The (010) facet of Tl₅F₃Br₂ (C2/m) (8.6 Å film) was studied in DFT-r2SCAN, where its VBM depth below vacuum equals 5.67 eV.

The (111) facet of Co₈N (Fm3̄m) (12.3 Å film) was studied in DFT-PBEsol, where its magnetic moment equals 1.25 μB/atom.

Within HSE12, the (010) surface of Al3PAs2 (Cmc21) (10.3 Å film) is found to have a calculated minimum direct band gap of 2.702 eV.

In-site Cu in TiAl3-type InPd₃ (1 in 8) was studied in DFT-r2SCAN, where its density of states N(E) averaged over approximately EF ± 0.4 eV equals 0.656 states/eV per atom.

A neutral vacancy on the Mn sublattice in a sheet of MnMg₂I₆ (36-atom cell) was studied in DFT-PBEsol, where its net magnetic moment of the simulation cell (spin only) equals 13 Bohr magnetons and its max. atomic spin moment ms equals 4.112 Bohr magnetons.

Within rev-vdW-DF2, P-site As in a sheet of AlNaP₂Se₆ (25% As) is found to have a VBM depth below vacuum of 6.30 eV.

A thin (112̄0)-oriented layer of NiSrSi₂ (about 10 Å thick (on the ordered crystal's own axes)) was studied in HSEsol, where its calculated band-gap energy equals 0.00 eV.

Within DFT-r2SCAN, the (010) facet of Pt₂CoFe (Cm) (4.0 Å film) is found to have a density of states N(E) averaged over approximately EF ± 0.2 eV of 0.723 states/eV per atom, a spin polarization near the Fermi level of -62.30 % and a max. atomic spin moment ms of 3.268 Bohr magnetons.